Simulation summary

Formula & Symmetry & Case & experimental value & Method & Result \\
\hline
1T-NbS$_{2}$ & - & magnesium on the niobium site (Mg$_\text{Nb}$), 11.1% Mg substitution & - & optB88-vdW & electronic DOS in a window of about ±0.4 eV centered on the Fermi energy 0.455 states/eV per atom \\
NaHgSe & C2/m & - & - & hybrid DFT (HSE06) & ΔE$_{f}$ -0.7 eV/atom \\
Hf$_{3}$SiC & Cmcm, no. 63 & - & - & DFT (r2SCAN) & atomic volume 16 A^3/atom \\
Zn$_{2}$CdS$_{2}$Se & R3m, no. 160 & (11$\bar{2}$0) facet, 7.9 Å thick & - & DFT (r2SCAN) & IP 6.2 eV \\
Mo$_{2}$ZrO$_{8}$ & P$\bar{3}$m1, no. 164 & arsenic on the molybdenum site (As$_\text{Mo}$), 16.7% As substitution & - & rev-vdW-DF2 & total magnetic moment per cell 1 μ_B; largest local magnetic moment (spin contribution) 0.454 μ_B \\
PdTi$_{2}$Si$_{2}$ & P4/mbm, no. 127 & neutral silicon antisite on the palladium site (Si$_\text{Pd}$), 30-atom supercell & - & HISS & electronic DOS in a window of about ±0.4 eV centered on the Fermi energy 0.398 states/eV per atom \\
FeVO4 & I-4m2 & N substituting for O, 1 in 16 & undoped FeVO4 (P-1): optical gap 2.1 eV & DFT (PBEsol) & computed widest band gap in the vicinity of the Fermi level 0.492 eV; computed energy gap between occupied and unoccupied states 0.492 eV \\
GeSi5 & P2/c & (001) surface, 12.3 Å film, hydrogen-capped & - & hybrid DFT (HSE06) & computed band gap 1.7 eV \\
Al$_{3}$Ga$_{2}$AsSb$_{4}$ & Cm, no. 8 & (010) facet, 4.3 Å thick & - & rMS-RPBEl & conduction band minimum below the vacuum level 3.5 eV \\
MnCoPtGa & F-43m & (110) surface, 6.3 Å film & - & DFT (PBEsol) & surface energy γ 2.0 J/m^2 \\
delta-Al$_{3}$Pd$_{2}$ & P$\bar{3}$m1, no. 164 & yttrium on the palladium site (Y$_\text{Pd}$), site fraction 1/18 & - & hybrid DFT (HSE06) & substitution energy E$_{sub}$ 3.8 eV \\
AlCo$_{2}$Ta & Fm$\bar{3}$m, no. 225 & tin on the cobalt site (Sn$_\text{Co}$), site fraction 1/16 & - & DFT (PBEsol) & cell length a 5.948 angstrom; mean distance between the dopant and its 8 nearest neighbours 2.718 angstrom; lattice volume change on a per-atom basis 3.062 % \\